Simulation summary

Q: What does r2SCAN+rVV10 with HSE06 band edges give for P-3m1 HfTe2(0001) on I41/amd HfSiO4(100) (remark: this method failed a lab check: a barrier's change between two metals on one substrate)?
A: The electron barrier is 2.98 eV and the hole barrier is 4.31 eV.

Q: What does r2SCAN+rVV10 give for rock salt-structured strontium oxide (001) with a silver(111) overlayer?
A: The spacing is 2.87 Å.

Q: What does r2SCAN+rVV10 with HSE06 band edges give for cubic magnesium oxide (100) on a tetragonal bismuth oxyfluoride (001) substrate?
A: The valence offset (film less substrate) is 1.14 eV and the conduction offset (film less substrate) is 3.63 eV.

Q: What does r2SCAN+rVV10 with HSE06 band edges give for P-6m2 NbN(10-10) on R-3m CdCN2(11-20), fit 2 (remark: this method failed a lab check: a barrier's change between two metals on one substrate)?
A: The electron barrier is 2.76 eV and the hole barrier is 0.834 eV.

Task: estimate the HSE06+SOC result for AlN/Al0.5625Ga0.4375N on GaN(0001) (remark: this method failed a lab check: barrier for holes).
Answer: hole barrier from the first layer into the second -0.143 eV

Q: What does r2SCAN+rVV10 give for cubic lutetium stannate (110) on top of orthorhombic germanium monosulfide (001)?
A: The work of separation is 0.773 J/m², the shortest distance across is 1.88 Å and the interface dipole is -1.00 eV.

Q: What does r2SCAN give for the a-ZrO2–PdPt interface (remark: a learned potential made the glass; this method failed a lab check: effective work function on HfO₂)?
A: The effective work function is 5.00 eV.

Q: What does HSE06+SOC give for the junction between InGaSb (43.75% In) and InAlSb (50% In), pseudomorphic on In0.25Al0.75Sb(001)?
A: The electron barrier from the first layer into the second is 0.583 eV, the hole barrier from the first layer into the second is 0.205 eV, the theoretical first layer's gap is 0.256 eV and the theoretical second layer's gap is 1.04 eV.